DFT results

According to MP2 (PySCF), the formation of FH2Si–GeH(NH2)–Cl by insertion of GeH(NH2) into FH2Si–Cl has a reaction energy ΔE of -54.55 kJ/mol.